First-principles data

1. β-Ga2Se3, neutral vacant Se site (site 2 of 3), 30-atom supercell, Ga-rich conditions: PBE+rVV10L (remark: doubtful: it includes the strain energy of another functional's geometry) formation energy 0.39 eV
2. Mg2ZnO3 in P-3m1, neutral Zn vacancy, 24-atom cell, from the pure elements: r²SCAN+D3(BJ)-ATM formation energy 6.13 eV
3. WO3 in No. 221, neutral vacant O site, 32-atom supercell, W-rich conditions: PBE formation energy 0.51 eV
4. ordered Ga0.6Al0.4As0.4Sb0.6 in No. 8, neutral vacant Al site (next to 3 As and 1 Sb), supercell size: 30 atoms, reference: pure elements: PET-OMat-S (machine-learned potential) formation energy 2.95 eV
5. hexagonal WC in P-6m2, neutral O interstitial, 36-atom cell, C-rich: SCAN (remark: doubtful: it includes the strain energy of another functional's geometry) formation energy 3.17 eV
6. KLaCl4 in R-3m, neutral Cl vacancy (10-fold site), 24-atom cell, from the pure elements: MACE-MPA-0+D3(BJ) (machine-learned potential) formation energy 3.60 eV
7. ordered Hf0.8Ti0.2S2 in No. 2, neutral H interstitial defect, supercell size: 30 atoms, reference: pure elements: optB88-vdW (remark: doubtful: it includes the strain energy of another functional's geometry) formation energy 0.45 eV
8. Ge2SiN4 in I-42d, neutral N vacancy, 28-atom cell, from the pure elements: PBEsol+D3 (remark: doubtful: it includes the strain energy of another functional's geometry) formation energy 3.46 eV
9. Hf2S in No. 194, neutral N interstitial defect, 24-atom supercell, Hf-rich conditions: MACE-MPA-0 (machine-learned potential) formation energy -3.21 eV
10. ordered AlAs0.5Sb0.5 in No. 156, neutral vacant As site, supercell size: 36 atoms, reference: pure elements: MACE-MPA-0 (machine-learned potential) formation energy 3.15 eV
11. PdNi2 in No. 164, neutral vacant Pd site, 27-atom supercell, Ni-rich conditions: SevenNet-0 (machine-learned potential) formation energy 1.08 eV
12. ordered W0.5Mo0.5Al5 in No. 149, neutral vacant Al site (site 5 of 5), supercell size: 36 atoms, reference: pure elements: PET-OMAD-S (machine-learned potential) formation energy 1.36 eV
13. NbMo2S3Se3 in No. 156, neutral S on the Mo site (site 1 of 2), supercell size: 36 atoms, reference: pure elements: LDA (remark: doubtful: it includes the strain energy of another functional's geometry) formation energy 5.19 eV
14. SrCaAsI in No. 25, neutral vacant Sr site, supercell size: 32 atoms, reference: pure elements: vdW-DF-C09 (remark: doubtful: it includes the strain energy of another functional's geometry) formation energy 3.20 eV
15. ordered CdSe0.875Te0.125 in No. 1, neutral vacant Cd site (site 3 of 8), supercell size: 32 atoms, reference: pure elements: PBEsol (remark: doubtful: it includes the strain energy of another functional's geometry) formation energy 3.37 eV
16. spinel Sn3N4, neutral vacant Sn site (6-fold site), 28-atom supercell, Sn-rich conditions: PET-OMat-S (machine-learned potential) formation energy 7.23 eV
17. HfTi2Si3C6 in No. 157, neutral vacant Ti site, supercell size: 36 atoms, reference: pure elements: PET-OMat-S (machine-learned potential) formation energy 7.15 eV
18. ordered Zr1.5Ti0.5N in No. 38, neutral vacant Zr site (site 1 of 2), supercell size: 24 atoms, reference: pure elements: PET-OMat-S (machine-learned potential) formation energy 3.28 eV
19. NbW2C2N in No. 156, neutral interstitial N, supercell size: 24 atoms, reference: pure elements: LDA (remark: doubtful) formation energy 3.00 eV
20. Zr2TiN3 in No. 164, neutral vacant N site (next to 6 Zr), supercell size: 24 atoms, reference: pure elements: MACE-MPA-0 (machine-learned potential) formation energy 3.09 eV
21. Si2CGe in No. 156, neutral vacant Si site (site 5 of 6), supercell size: 36 atoms, reference: pure elements: LDA (remark: doubtful: it includes the strain energy of another functional's geometry) formation energy -0.86 eV
22. ZrN in P63/mmc, neutral O interstitial, 36-atom cell, Zr-rich: MACE-MPA-0 (machine-learned potential) formation energy -0.59 eV
23. Mg2SnSiN4 in I-4, neutral Sn vacancy, 32-atom cell, from the pure elements: PBE (remark: doubtful: it includes the strain energy of another functional's geometry) formation energy 6.67 eV
24. ordered W0.5Mo0.5Se0.75Te1.25 in No. 156, neutral vacant Se site (site 2 of 3), supercell size: 36 atoms, reference: pure elements: PBE (remark: doubtful: it includes the strain energy of another functional's geometry) formation energy 3.45 eV
25. HfFeGe in P31m, neutral Ge vacancy (next to 3 Fe and 6 Hf), 27-atom cell, from the pure elements: PET-OMat-S (machine-learned potential) formation energy 2.96 eV
26. Ge2Sb2Se5, neutral vacant Se site (next to 3 Ge and 3 Sb) in a sheet, supercell size: 36 atoms, reference: pure elements: PBEsol formation energy 2.04 eV
27. NbSiC2 in P63mc, neutral C vacancy (next to 3 Nb and 1 Si), 32-atom cell, from the pure elements: PET-OMAD-S (machine-learned potential) formation energy 0.82 eV
28. Cr3Si-type Nb3Rh, neutral vacant Nb site, 32-atom supercell, Rh-rich conditions: PBEsol formation energy 2.65 eV
29. ordered Ge0.25Sn0.75 in No. 10, neutral Ge on the Sn site (next to 2 Ge and 2 Sn), 32-atom supercell, Sn-rich conditions: r2SCAN (remark: doubtful: it includes the strain energy of another functional's geometry) formation energy -0.10 eV
30. nevskite (BiSe), neutral vacant Bi site (site 3 of 3), 36-atom supercell, Se-rich conditions: SevenNet-0+D3(BJ) (machine-learned potential) formation energy 1.17 eV
31. ordered W0.5Mo0.5N in No. 156, neutral O interstitial defect, supercell size: 32 atoms, reference: pure elements: AM05 (remark: doubtful: it includes the strain energy of another functional's geometry) formation energy 2.67 eV
32. ordered Mg2Hf0.5Ti0.5O4 in No. 12, neutral Ti on the Mg site (4-fold site), supercell size: 28 atoms, reference: pure elements: r²SCAN+D3(BJ)-ATM (remark: doubtful: it includes the strain energy of another functional's geometry) formation energy 0.78 eV